Computed values

hydroxyl-terminated α-Al<sub>2</sub>O<sub>3</sub>(0001) (15.3 μ-OH/nm²), band of the bend of OH bonded to two Al (mixed with the Al-O stretch of OH bonded to two Al; the 5th highest in wavenumber of 5 such; 2 modes per cell) at the reacting site after the step O-H* + MoCl5 → O-MoCl4* + HCl, slab model with a cell area of 1.4 nm² by PBEsol (remark: such values missed their lab check in r2SCAN+rVV10; the product may have lower forms; less sure, as it couples to atoms that were held) -> mean harmonic wavenumber weighted by IR intensity 706 cm⁻¹
otherwise H-covered Ge(001)-2×1, with its top layer of Si, band of the Si-H stretch of SiH bonded to two Ge (one mode per cell) at the reacting site after the step Cl* + H* → HCl(g) (with both atoms from the first of two neighbouring top atoms that aren't dimerised (SiH-Cl and SiH-H); each site atom also has an outer H), slab model with a cell area of 2.6 nm² by rev-vdW-DF2 (remark: the product may have lower forms) -> harm. freq. 2078 cm⁻¹
adsorbate-free Si(001)-(2x1), band of the antisymmetric Si-H stretch of SiH2 bonded to C and Ge (one mode per cell) at the reacting site after the step SiH3CH3(g) → SiH2CH3* + H* (at neighbouring atoms of two dimers in one row (bare Si and bare Ge)), slab model with a cell area of 2.4 nm² by PBEsol (remark: the product may have lower forms) -> harm. freq. 2150 cm⁻¹
HfO2 (Pca21), N on O's site next to interstitial H, charge 0, at a 3-fold site of O, C1 symmetry, local vibrational mode: the highest of 3, mainly a stretch of N-H by PBEsol at r2SCAN's lattice -> harm. freq. 3288 cm⁻¹
β-Si3N4(0001) with 6.0 NH2 and 6.0 NH per nm², band of the Si-N stretch of NH2 bonded to Si (mixed with the motion of the slab's own bonds; 3 modes per cell) at the reacting site before the step N-H* + MoCl5 → N-MoCl4* + HCl, 1.5 nm² cell by PBEsol (remark: such values missed their lab check in r2SCAN+rVV10) -> mean harmonic wavenumber weighted by IR intensity 821 cm⁻¹
α-quartz SiO2 (P3221), C on Si's site next to Sn on Si's site, charge 0, C1 symmetry, local vibrational mode: the 4th highest of 5, in a phonon gap by r2SCAN (remark: its lab check passed, but had no case like this; the structure may be metastable in r2SCAN) -> harm. freq. 923 cm⁻¹, harmonic vibrational wavenumber after ¹²C → ¹³C isotopic substitution of the defect's C 915 cm⁻¹
wurtzite GaN (P63mc), O on N's site, charge +1, C3v symmetry, local vibrational mode: the highest of 2, 2-fold degenerate, in a phonon gap by HSE06 at r2SCAN's lattice (remark: its lab check passed, but had no case like this) -> harm. freq. 428 cm⁻¹
hydroxylated monoclinic ZrO2(-111), with 4.5 bridging OH per nm², band of the antisymmetric Mo-O stretch of O bonded to Mo and Zr (2 modes per cell) at the reacting site after the step O-H* + MoO2Cl2 → O-MoO2Cl* + HCl, 1.3 nm² cell by rev-vdW-DF2 (remark: such values missed their lab check in r2SCAN+rVV10; the product may have lower forms) -> mean harmonic wavenumber weighted by IR intensity 801 cm⁻¹